DFT results

crystal	system	functional	interatomic C-In distance in the activated complex (bond made by the reaction) [Å]	interatomic In-F distance in the activated complex (bond made by the reaction) [Å]	interatomic In-C distance in the activated complex (bond cleaved by the reaction) [Å]	F–In separation at the saddle point (shortest of 3 bonds broken in the reaction) [Å]	F–In separation at the saddle point (longest of 3 bonds broken in the reaction) [Å]	lower bound for the TS imaginary mode (magnitude) [1/cm]
In₂O₃(111) (bixbyite, Ia-3, fluorinated surface, 3.4 F/nm²)	ligand transfer F* + In(CH3)3 → CH3* + InF(CH3)2, which hands CH3 to a top In atom (originally bonded to 3 O and 3 F), 1.78 nm^2 surface supercell	r²SCAN+rVV10	2.88	2.43	2.22	2.21	2.73	92